- a-SrTiO3, reaction Sr-O + H2O → Sr-OH + H-O of one molecule with one Sr-O bond, at one 2.59 Å bond picked as typical, with the attacked Sr bonded to 7 O, and the leaving O to 1 Ti and 3 Sr at angles of 89°, 97° and 110° to the bond, before the molecule comes: r²SCAN+rVV10 (remark: a learned potential made the glass) q_Bader(attacked Sr) 1.63 e, atoms-in-molecules (AIM) net charge of the leaving oxygen -1.30 e